Computed values

At the r2SCAN+rVV10 level, Sr2MnAs2 (Ibam) (at 600 K) shows a frequency ω at which the normalized cumulative κL of 100 nm grains reaches 50% of 53 1/cm and a frequency ω at which the normalized cumulative κL of 100 nm grains reaches 90% of 124 1/cm.